Simulation summary

* LiF in Fm-3m, in shear on (110) along [1-10], other stresses relaxed: r²SCAN (remark: past the first instability in r2SCAN) shortest Li-F distance (among the unstrained crystal's neighbours, at the highest stress) 1.86 Å, longest Li-F distance (among the unstrained crystal's neighbours, at the highest stress) 2.41 Å